Pt2Ni(001) slab (space group I4/mmm), 22.0 Å thick layer by rVV10 => DOS near E_F (about ±0.2 eV) 1.335 states/eV per atom, spin polarization near the Fermi level -47.37 %, largest local spin magnetic moment μ_spin 0.932 μ_B, μ_orb of the most magnetic element 0.015 μ_B
TaNb3C2 (space group Pmn21), (100) surface, 6.1 Å film by r2SCAN+rVV10 => DOS near E_F (about ±0.2 eV) 0.718 states/eV per atom
VIr8 (space group I4/mmm) by optB88-vdW => DOS near E_F (about ±0.2 eV) 0.851 states/eV per atom
HfNiGe2 (space group Pmn21), (100) surface, 5.8 Å film by DFT (LDA) => DOS near E_F (about ±0.2 eV) 0.491 states/eV per atom
Y2RhAl4Ge2(101) slab (space group I4/mmm), 8.1 Å thick layer by DFT (LDA) => DOS near E_F (about ±0.2 eV) 0.617 states/eV per atom
FeIr2Rh (space group I-4m2), (100) surface, 7.5 Å film by BEEF-vdW => DOS near E_F (about ±0.2 eV) 1.209 states/eV per atom, spin polarization near the Fermi level 0.03 %, largest local spin magnetic moment μ_spin 3.046 μ_B
MgY2(001) slab (space group Cmcm), 5.4 Å thick layer by SG4 => DOS near E_F (about ±0.2 eV) 1.406 states/eV per atom
IrRh2NiAl4(10-10) slab (space group R-3m), 6.0 Å thick layer by r2SCAN+rVV10 => DOS near E_F (about ±0.2 eV) 0.269 states/eV per atom
Nb2IrPd, film with its surfaces parallel to the (110) planes, thickness of about 8 Å, with substitution of the outermost Nb by Ta by DFT (r2SCAN) => DOS near E_F (about ±0.2 eV) 0.764 states/eV per atom
NbNi2, film with its surfaces parallel to the (001) planes, slab thickness of about 11 Å, indexed in the ordered cell, Nb atoms nearest the surface replaced with Ti by DFT-PBEsol => DOS near E_F (about ±0.2 eV) 0.685 states/eV per atom
LiNi2Si (space group Fm-3m), (110) surface, 9.7 Å film by optB86b-vdW => DOS near E_F (about ±0.2 eV) 0.548 states/eV per atom
BaLa3, (11-20) film, about 11 Å thick, with Sr for the outermost Ba by hybrid DFT (HSE06) => DOS near E_F (about ±0.2 eV) 1.275 states/eV per atom
Sc5Pd4Au(101) slab (space group P4/mmm), 12.8 Å thick layer by hybrid DFT (HSE06) => DOS near E_F (about ±0.2 eV) 0.505 states/eV per atom
Y2SnC (space group P63/mmc) by hybrid DFT (HSE06) => DOS near E_F (about ±0.2 eV) 0.243 states/eV per atom
PuNiC2(010) slab (space group Amm2), 6.8 Å thick layer by hybrid DFT (HSE06) => DOS near E_F (about ±0.2 eV) 0.199 states/eV per atom, spin polarization near the Fermi level 10.88 %, largest local spin magnetic moment μ_spin 4.634 μ_B
Ti5Ru(10-10) slab (space group P63/mmc), 4.7 Å thick layer by DFT-PBEsol => DOS near E_F (about ±0.2 eV) 1.583 states/eV per atom
TaNb2O6(001) slab (space group P42/mnm), 13.1 Å thick layer by DFT (r2SCAN) => DOS near E_F (about ±0.2 eV) 0.366 states/eV per atom
VW (space group Imma), (001) surface, 8.7 Å film by DFT-PBEsol => DOS near E_F (about ±0.2 eV) 0.885 states/eV per atom
Y5ScAl4(110) slab (space group P4/mmm), 7.5 Å thick layer by WC => DOS near E_F (about ±0.2 eV) 1.310 states/eV per atom
Rh2B (space group Pnnm), (001) surface, 9.4 Å film by DFT-PBEsol => DOS near E_F (about ±0.2 eV) 1.095 states/eV per atom
Si2C(110) slab (space group I41/amd), 6.9 Å thick layer by DFT (r2SCAN) => DOS near E_F (about ±0.2 eV) 0.178 states/eV per atom
ZrPt7Si2(100) slab (space group I4/mmm), 6.0 Å thick layer by optPBE-vdW => DOS near E_F (about ±0.2 eV) 0.593 states/eV per atom
CaCu2Al (space group P63/mmc) by DFT (r2SCAN) => DOS near E_F (about ±0.2 eV) 0.403 states/eV per atom
MgPd3Cu2(10-10) slab (space group P-3m1), 11.1 Å thick layer by r2SCAN+SOC => DOS near E_F (about ±0.2 eV) 0.258 states/eV per atom